Simulation summary

clean W(110), MoCl5 adsorbed on a full inhibitor layer of phenol (bound by phenol → C6H5O* + ½ H2; 2.7 per nm²), cell footprint 1.48 nm² by transition-state theory on rev-vdW-DF2//r²SCAN+rVV10 (remark: not checked against measurements; with estimated vibrations) -> Arrhenius activation energy of molecular desorption (400 °C) 1.58 eV, log10 of the rate constant of molecular desorption in s⁻¹ (250 °C) 3.4, log10 of the rate constant of molecular desorption in s⁻¹ (400 °C) 6.8, log10 of the rate constant of molecular desorption in s⁻¹ (550 °C) 9.0
bare Ru(0001), HfCl4 adsorbed on a full inhibitor layer of 1-hexene (bound by BuCHCH2 → C6H11* + ½ H2; 4.4 per nm²), less one molecule per cell,, 1.57 nm² cell by transition-state theory on rev-vdW-DF2//r²SCAN+rVV10 (remark: not checked against measurements; it binds more strongly between the inhibitors; rates may be too high at low temperature; with estimated vibrations) -> Arrhenius activation energy of molecular desorption (250 °C) 0.48 eV, log10 of the rate constant of molecular desorption in s⁻¹ (150 °C) 10.7, log10 of the rate constant of molecular desorption in s⁻¹ (250 °C) 11.8, log10 of the rate constant of molecular desorption in s⁻¹ (350 °C) 12.6
m-HfO2(-111) with surface hydroxyls present as bridging OH (2.3 nm⁻²) and terminal OH (2.3 nm⁻²), (cyclopentadienyl)tris(dimethylamido)hafnium adsorbed, cell footprint 1.31 nm² by transition-state theory on HSE06-D3(BJ)//r²SCAN+rVV10 (remark: not checked against measurements) -> Arrhenius activation energy of molecular desorption (250 °C) 1.47 eV, log10 of the rate constant of molecular desorption in s⁻¹ (150 °C) 4.5, log10 of the rate constant of molecular desorption in s⁻¹ (250 °C) 7.9, log10 of the rate constant of molecular desorption in s⁻¹ (350 °C) 10.1, log10 of the rate constant of molecular desorption in s⁻¹ (450 °C) 11.7
bare Cu(110), HfCl4 adsorbed on a full inhibitor layer of (dimethylamino)trimethylsilane (bound by SiMe3(NMe2) → SiC5H14N* + ½ H2; 1.9 per nm²), less one molecule per cell,, 1.08 nm² cell by transition-state theory on r²SCAN+rVV10 (remark: not checked against measurements; the inhibitors move aside, over an unknown barrier; with estimated vibrations) -> Arrhenius activation energy of molecular desorption (250 °C) 2.59 eV, log10 of the prefactor of molecular desorption in s⁻¹ (250 °C) 17.3, log10 of the rate constant of molecular desorption in s⁻¹ (150 °C) -13.6, log10 of the rate constant of molecular desorption in s⁻¹ (250 °C) -7.7, log10 of the rate constant of molecular desorption in s⁻¹ (350 °C) -3.7
clean (100) surface of TiN, Mo(CO)6 adsorbed on a full inhibitor layer of HCOOH (bound by HCOOH → CHO2* + ½ H2; 5.6 per nm²), less one molecule per cell,, cell footprint 1.78 nm² by transition-state theory on r²SCAN+rVV10 (remark: not checked against measurements; its electronic state is in doubt; with estimated vibrations) -> Arrhenius activation energy of molecular desorption (250 °C) 0.94 eV, log10 of the prefactor of molecular desorption in s⁻¹ (250 °C) 18.9, log10 of the rate constant of molecular desorption in s⁻¹ (150 °C) 7.7, log10 of the rate constant of molecular desorption in s⁻¹ (250 °C) 9.8, log10 of the rate constant of molecular desorption in s⁻¹ (350 °C) 11.3
amorphous SiO2 with 4.1 OH per 100 Å² of surface, tetrakis(dimethylamido)hafnium adsorbed on a full inhibitor layer of (dimethylamino)dimethyl(octyl)silane (bound by SiMe2(nOct)(NMe2) + H* → SiC10H23* + C2H7N; 2.8 per nm²), cell footprint 1.45 nm² by transition-state theory on ωB97M-V//r²SCAN+rVV10 (remark: not checked against measurements; one patch of a glass that a learned potential made; the slab has a lower form; with estimated vibrations) -> Arrhenius activation energy of molecular desorption (250 °C) 1.05 eV, log10 of the rate constant of molecular desorption in s⁻¹ (150 °C) 6.5, log10 of the rate constant of molecular desorption in s⁻¹ (250 °C) 9.0, log10 of the rate constant of molecular desorption in s⁻¹ (350 °C) 10.6
clean Mo(110), Mo(CO)6 adsorbed on a full inhibitor layer of octylphosphonic acid (bound by OctPO3H2 → PC8H18O3* + ½ H2; 5.9 per nm²), less one molecule per cell,, cell footprint 1.54 nm² by transition-state theory on optB88-vdW//r²SCAN+rVV10 (remark: not checked against measurements; the reference layer relaxed to a lower form; with estimated vibrations) -> Arrhenius activation energy of molecular desorption (250 °C) 0.66 eV, log10 of the rate constant of molecular desorption in s⁻¹ (150 °C) 8.5, log10 of the rate constant of molecular desorption in s⁻¹ (250 °C) 10.0, log10 of the rate constant of molecular desorption in s⁻¹ (350 °C) 11.0
a-MoO3 surface (4.1 OH nm⁻²) representing the native oxide of molybdenum, MoCl5 adsorbed on a full inhibitor layer of acetic acid (bound by AcOH + OH* → C2H3O2* + H2O; 4.1 per nm²), cell footprint 1.46 nm² by transition-state theory on rev-vdW-DF2//r²SCAN+rVV10 (remark: not checked against measurements; a structure isn't fully relaxed; one patch of a glass that a learned potential made; the reference layer relaxed to a lower form; with estimated vibrations) -> Arrhenius activation energy of molecular desorption (400 °C) 0.83 eV, log10 of the rate constant of molecular desorption in s⁻¹ (250 °C) 9.3, log10 of the rate constant of molecular desorption in s⁻¹ (400 °C) 11.2, log10 of the rate constant of molecular desorption in s⁻¹ (550 °C) 12.3